Relaxed structures from a DFT study of HCl adsorbed on Ru/Si-terminated CsCl-type RuSi(110) precovered with 7.2 Cl per nm²

They can include metastable forms and reference structures, such as a clean host or a free molecule. Learned potentials proposed many of the starting structures, and made any amorphous part.

A slab (Cl8HRu32Si32), relaxed in rev-vdW-DF2 with the first 32 atoms held:
73
Lattice="10.1525 0 0 -3.3842 9.5719 0 0 0 22.5" pbc="T T F"
Ru 0.846 1.196 6
Si 3.384 1.196 6
Ru 5.922 1.196 6
Si 8.46 1.196 6
Si 0 3.59 6
Ru 2.538 3.59 6
Si 5.076 3.59 6
Ru 7.614 3.59 6
Ru -0.846 5.982 6
Si 1.692 5.982 6
Ru 4.23 5.982 6
Si 6.768 5.982 6
Si -1.692 8.375 6
Ru 0.846 8.375 6
Si 3.384 8.375 6
Ru 5.922 8.375 6
Si 0 0 8.072
Ru 2.538 0 8.072
Si 5.076 0 8.072
Ru 7.614 0 8.072
Ru -0.846 2.393 8.072
Si 1.692 2.393 8.072
Ru 4.23 2.393 8.072
Si 6.768 2.393 8.072
Si -1.692 4.786 8.072
Ru 0.846 4.786 8.072
Si 3.384 4.786 8.072
Ru 5.922 4.786 8.072
Ru -2.538 7.179 8.072
Si 0 7.179 8.072
Ru 2.538 7.179 8.072
Si 5.076 7.179 8.072
Ru 7.622 3.609 10.046
Ru 0.881 1.21 10.062
Ru 5.934 1.21 10.099
Ru 2.553 3.633 10.06
Ru -0.827 5.992 10.106
Ru 4.207 6.027 10.133
Ru 0.879 8.378 10.075
Ru 5.934 8.396 10.071
Si 3.377 1.218 10.176
Si 8.45 1.172 10.174
Si 0.005 3.563 10.151
Si 5.088 3.59 10.174
Si 1.666 5.971 10.231
Si 6.754 6.005 10.172
Si -1.68 8.382 10.186
Si 3.377 8.361 10.211
Ru -0.821 2.338 12.08
Ru 4.182 2.468 12.118
Ru 5.989 4.761 12.105
Ru 7.59 7.242 12.117
Ru -0.764 9.554 12.12
Si 1.67 9.55 12.148
Ru 7.556 0.009 12.158
Ru 0.802 4.643 12.166
Si 8.382 4.72 12.18
Si 3.295 4.758 12.175
Ru 2.477 7.153 12.252
Si 1.662 2.264 12.417
Si 6.703 2.342 12.441
Si -0.051 7.105 12.445
Si 5.039 7.084 12.397
Si 6.651 9.493 12.389
Cl -0.704 3.99 14.188
Cl 5.433 5.912 14.331
Cl 2.01 1.162 14.378
Cl 5.542 2.219 14.387
Cl -1.221 7.17 14.376
Cl 5.461 9.539 14.394
Cl 2.371 7.412 14.633
H 2.468 5.504 15.446
Cl 2.549 4.231 15.813

A slab (Cl8HRu32Si32), relaxed in rev-vdW-DF2 with the first 32 atoms held:
73
Lattice="10.1525 0 0 -3.3842 9.5719 0 0 0 22.5" pbc="T T F"
Ru 0.846 1.196 6
Si 3.384 1.196 6
Ru 5.922 1.196 6
Si 8.46 1.196 6
Si 0 3.59 6
Ru 2.538 3.59 6
Si 5.076 3.59 6
Ru 7.614 3.59 6
Ru -0.846 5.982 6
Si 1.692 5.982 6
Ru 4.23 5.982 6
Si 6.768 5.982 6
Si -1.692 8.375 6
Ru 0.846 8.375 6
Si 3.384 8.375 6
Ru 5.922 8.375 6
Si 0 0 8.072
Ru 2.538 0 8.072
Si 5.076 0 8.072
Ru 7.614 0 8.072
Ru -0.846 2.393 8.072
Si 1.692 2.393 8.072
Ru 4.23 2.393 8.072
Si 6.768 2.393 8.072
Si -1.692 4.786 8.072
Ru 0.846 4.786 8.072
Si 3.384 4.786 8.072
Ru 5.922 4.786 8.072
Ru -2.538 7.179 8.072
Si 0 7.179 8.072
Ru 2.538 7.179 8.072
Si 5.076 7.179 8.072
Ru 0.828 1.183 10.037
Ru 2.556 3.608 10.017
Ru 5.976 1.183 10.084
Si 5.09 3.598 10.134
Ru 7.649 3.595 10.135
Ru -0.872 6.017 10.079
Si 1.682 5.981 10.128
Ru 4.245 6.006 10.069
Ru 0.848 8.402 10.109
Ru 5.893 8.382 10.122
Si 3.345 1.216 10.183
Si 8.502 1.185 10.246
Si 0.02 3.536 10.199
Si 6.781 6.003 10.227
Si -1.719 8.407 10.202
Si 3.385 8.382 10.218
Ru 2.521 0.093 12.131
Ru 4.241 2.438 12.056
Si 3.347 4.731 12.113
Ru 0.881 4.766 12.061
Ru 5.854 4.779 12.126
Ru 2.521 7.092 12.112
Si 6.801 2.328 12.191
Ru -0.758 2.385 12.209
Si -0.056 7.148 12.196
Si 5.056 7.143 12.188
Ru -2.476 7.206 12.197
Si 1.698 9.553 12.32
Ru 4.199 9.564 12.255
Si 8.442 4.83 12.376
Si 0.042 0.041 12.533
Si 1.748 2.444 12.841
Cl 5.76 3.119 14.134
Cl 1.031 6.449 14.151
Cl 3.995 0.032 14.286
Cl -1.277 3.749 14.327
Cl -2.92 8.327 14.418
Cl 7.466 0.002 14.643
Cl 1.925 2.668 14.931
H 4.236 7.551 15.287
Cl 4.36 6.254 15.549

A slab (Cl8HRu32Si32), relaxed in rev-vdW-DF2 with the first 32 atoms held:
73
Lattice="10.1525 0 0 -3.3842 9.5719 0 0 0 22.5" pbc="T T F"
Ru 0.846 1.196 6
Si 3.384 1.196 6
Ru 5.922 1.196 6
Si 8.46 1.196 6
Si 0 3.59 6
Ru 2.538 3.59 6
Si 5.076 3.59 6
Ru 7.614 3.59 6
Ru -0.846 5.982 6
Si 1.692 5.982 6
Ru 4.23 5.982 6
Si 6.768 5.982 6
Si -1.692 8.375 6
Ru 0.846 8.375 6
Si 3.384 8.375 6
Ru 5.922 8.375 6
Si 0 0 8.072
Ru 2.538 0 8.072
Si 5.076 0 8.072
Ru 7.614 0 8.072
Ru -0.846 2.393 8.072
Si 1.692 2.393 8.072
Ru 4.23 2.393 8.072
Si 6.768 2.393 8.072
Si -1.692 4.786 8.072
Ru 0.846 4.786 8.072
Si 3.384 4.786 8.072
Ru 5.922 4.786 8.072
Ru -2.538 7.179 8.072
Si 0 7.179 8.072
Ru 2.538 7.179 8.072
Si 5.076 7.179 8.072
Ru 0.847 1.192 10.019
Ru 5.866 1.197 10.078
Si 8.462 1.204 10.137
Ru 2.572 3.623 10.066
Ru 7.56 3.589 10.101
Ru -0.848 5.934 10.092
Ru 4.24 5.99 10.109
Ru 0.87 8.32 10.123
Ru 5.908 8.392 10.079
Si 3.337 1.237 10.216
Si 0.04 3.566 10.216
Si 5.075 3.599 10.222
Si 1.675 5.957 10.24
Si 6.782 5.979 10.193
Si -1.685 8.39 10.151
Si 3.375 8.372 10.196
Ru 2.5 0.026 12.107
Ru 7.601 0.063 12.09
Ru 9.316 2.312 12.091
Ru -2.481 7.197 12.083
Si 5.091 7.237 12.099
Si 1.724 9.541 12.14
Ru 4.236 2.371 12.219
Ru 0.85 4.687 12.204
Si 3.318 4.669 12.185
Ru 5.929 4.829 12.231
Ru 2.574 7.129 12.227
Si 6.747 2.483 12.28
Si 0.06 0.024 12.37
Si -1.703 4.829 12.37
Si 0.039 7.216 12.37
Si 1.609 2.294 12.925
Cl 7.827 1.806 14.189
Cl -0.199 8.362 14.303
Cl 6.647 8.557 14.342
Cl -0.602 4.897 14.358
Cl 4.575 1.956 14.529
Cl 5.608 5.212 14.657
H 4.293 6.046 14.718
Cl 2.941 6.899 14.666
Cl 1.358 2.214 15.003

A slab (Cl8HRu32Si32), relaxed in rev-vdW-DF2 with the first 32 atoms held:
73
Lattice="10.1525 0 0 -3.3842 9.5719 0 0 0 22.5" pbc="T T F"
Ru 0.846 1.196 6
Si 3.384 1.196 6
Ru 5.922 1.196 6
Si 8.46 1.196 6
Si 0 3.59 6
Ru 2.538 3.59 6
Si 5.076 3.59 6
Ru 7.614 3.59 6
Ru -0.846 5.982 6
Si 1.692 5.982 6
Ru 4.23 5.982 6
Si 6.768 5.982 6
Si -1.692 8.375 6
Ru 0.846 8.375 6
Si 3.384 8.375 6
Ru 5.922 8.375 6
Si 0 0 8.072
Ru 2.538 0 8.072
Si 5.076 0 8.072
Ru 7.614 0 8.072
Ru -0.846 2.393 8.072
Si 1.692 2.393 8.072
Ru 4.23 2.393 8.072
Si 6.768 2.393 8.072
Si -1.692 4.786 8.072
Ru 0.846 4.786 8.072
Si 3.384 4.786 8.072
Ru 5.922 4.786 8.072
Ru -2.538 7.179 8.072
Si 0 7.179 8.072
Ru 2.538 7.179 8.072
Si 5.076 7.179 8.072
Ru 0.809 1.197 10.027
Ru 2.573 3.611 10.049
Ru 5.901 1.174 10.066
Ru 7.581 3.599 10.058
Ru -0.836 5.948 10.094
Ru 4.243 5.979 10.117
Ru 0.847 8.346 10.128
Ru 5.902 8.378 10.085
Si 3.345 1.236 10.193
Si 8.442 1.224 10.183
Si 0.015 3.571 10.227
Si 5.117 3.569 10.228
Si 1.664 5.953 10.231
Si 6.795 5.961 10.206
Si -1.693 8.392 10.157
Si 3.383 8.37 10.194
Ru 7.661 -0.001 12.139
Ru 2.424 0.123 12.1
Ru 9.191 2.448 12.145
Si 3.369 4.7 12.122
Ru -2.446 7.183 12.098
Si 5.109 7.201 12.113
Si 1.712 9.564 12.121
Ru 4.321 2.333 12.164
Ru 0.936 4.623 12.199
Ru 5.93 4.811 12.248
Ru 2.535 7.154 12.206
Si -1.634 4.855 12.441
Si 0.028 7.309 12.379
Si -3.382 9.562 12.366
Si 6.758 2.364 12.566
Si 1.693 2.355 12.983
Cl 6.837 8.254 14.301
Cl -0.054 8.657 14.302
Cl 7.004 1.094 14.448
Cl -0.402 5.158 14.374
Cl 0.081 2.037 14.517
Cl 3.343 2.548 14.513
Cl 5.563 5.123 14.664
H 4.135 6.09 14.732
Cl 2.922 6.917 14.68

A slab (Cl8HRu32Si32), relaxed in rev-vdW-DF2 with the first 32 atoms held:
73
Lattice="10.1525 0 0 -3.3842 9.5719 0 0 0 22.5" pbc="T T F"
Ru 0.846 1.196 6
Si 3.384 1.196 6
Ru 5.922 1.196 6
Si 8.46 1.196 6
Si 0 3.59 6
Ru 2.538 3.59 6
Si 5.076 3.59 6
Ru 7.614 3.59 6
Ru -0.846 5.982 6
Si 1.692 5.982 6
Ru 4.23 5.982 6
Si 6.768 5.982 6
Si -1.692 8.375 6
Ru 0.846 8.375 6
Si 3.384 8.375 6
Ru 5.922 8.375 6
Si 0 0 8.072
Ru 2.538 0 8.072
Si 5.076 0 8.072
Ru 7.614 0 8.072
Ru -0.846 2.393 8.072
Si 1.692 2.393 8.072
Ru 4.23 2.393 8.072
Si 6.768 2.393 8.072
Si -1.692 4.786 8.072
Ru 0.846 4.786 8.072
Si 3.384 4.786 8.072
Ru 5.922 4.786 8.072
Ru -2.538 7.179 8.072
Si 0 7.179 8.072
Ru 2.538 7.179 8.072
Si 5.076 7.179 8.072
Ru 2.546 3.569 10.039
Ru 0.825 1.177 10.069
Si 3.394 1.189 10.137
Ru 5.943 1.177 10.092
Si -0.001 3.588 10.119
Ru 7.607 3.598 10.091
Ru -0.888 6.04 10.141
Ru 4.237 5.98 10.087
Ru 0.872 8.36 10.095
Si 8.448 1.195 10.208
Si 5.066 3.585 10.178
Si 1.731 5.976 10.161
Si 6.747 5.993 10.219
Si -1.704 8.372 10.204
Si 3.383 8.372 10.216
Ru 5.922 8.363 10.17
Ru 0.867 4.738 12.041
Ru 2.521 0.044 12.081
Ru -0.79 2.44 12.105
Si 1.706 2.415 12.123
Ru 4.175 2.376 12.097
Ru 5.862 4.749 12.13
Ru 7.592 0.043 12.239
Si 0.013 0.08 12.224
Si 8.425 4.794 12.158
Ru 2.506 7.148 12.177
Si 0.083 7.206 12.234
Si 6.778 2.39 12.334
Si 5.034 7.194 12.291
Ru 7.616 7.168 12.296
Si 1.725 9.523 12.302
Si 3.354 4.769 12.466
Cl 4.118 0.699 14.221
Cl -0.68 3.988 14.153
Cl 6.286 3.423 14.319
Cl 6.061 7.064 14.303
Cl -0.84 7.243 14.266
Cl 2.86 5.91 14.417
Cl 7.54 0.135 14.644
H 9.435 0.559 15.223
Cl 0.591 0.772 15.434

A slab (Cl7Ru32Si32), relaxed in rev-vdW-DF2 with the first 32 atoms held:
71
Lattice="10.1525 0 0 -3.3842 9.5719 0 0 0 22.5" pbc="T T F"
Ru 0.846 1.196 6
Si 3.384 1.196 6
Ru 5.922 1.196 6
Si 8.46 1.196 6
Si 0 3.59 6
Ru 2.538 3.59 6
Si 5.076 3.59 6
Ru 7.614 3.59 6
Ru -0.846 5.982 6
Si 1.692 5.982 6
Ru 4.23 5.982 6
Si 6.768 5.982 6
Si -1.692 8.375 6
Ru 0.846 8.375 6
Si 3.384 8.375 6
Ru 5.922 8.375 6
Si 0 0 8.072
Ru 2.538 0 8.072
Si 5.076 0 8.072
Ru 7.614 0 8.072
Ru -0.846 2.393 8.072
Si 1.692 2.393 8.072
Ru 4.23 2.393 8.072
Si 6.768 2.393 8.072
Si -1.692 4.786 8.072
Ru 0.846 4.786 8.072
Si 3.384 4.786 8.072
Ru 5.922 4.786 8.072
Ru -2.538 7.179 8.072
Si 0 7.179 8.072
Ru 2.538 7.179 8.072
Si 5.076 7.179 8.072
Ru 0.829 1.183 10.036
Ru 2.556 3.607 10.019
Ru 5.975 1.184 10.078
Si 5.091 3.598 10.135
Ru 7.646 3.597 10.14
Ru -0.873 6.016 10.078
Si 1.682 5.981 10.132
Ru 4.243 6.007 10.071
Ru 0.851 8.399 10.111
Ru 5.895 8.381 10.122
Si 3.349 1.215 10.181
Si 8.503 1.187 10.244
Si 0.019 3.537 10.198
Si 6.78 6.003 10.229
Si -1.719 8.407 10.203
Si 3.383 8.381 10.217
Ru 2.522 0.094 12.132
Ru 4.248 2.433 12.057
Si 3.343 4.724 12.107
Ru 0.875 4.767 12.063
Ru 5.844 4.786 12.136
Ru 2.524 7.087 12.124
Si 6.799 2.329 12.186
Ru -0.759 2.385 12.208
Si -0.051 7.142 12.19
Si 5.056 7.147 12.183
Ru -2.474 7.205 12.2
Ru 4.196 9.563 12.245
Si 1.696 9.551 12.325
Si 8.443 4.832 12.374
Si 0.042 0.038 12.535
Si 1.744 2.436 12.83
Cl 5.769 3.146 14.139
Cl 1.088 6.45 14.172
Cl 3.987 0.03 14.284
Cl -1.267 3.75 14.325
Cl 7.205 8.297 14.422
Cl 4.08 9.532 14.602
Cl 1.928 2.671 14.922
